Within r²SCAN, La₂Mn₂C₃ (C2/m) is found to have an average on-site plus induced spin moment μs per Mn of 1.65 Bohr magnetons.

Ba₂InBiAs (P2₁/m) was studied in r2SCAN+rVV10, where its average net Bader charge per Ba atom equals 1.30 e, its average net Bader charge per In atom equals -0.06 e, its average net Bader charge per Bi atom equals -1.04 e and its average net Bader charge per As atom equals -1.49 e.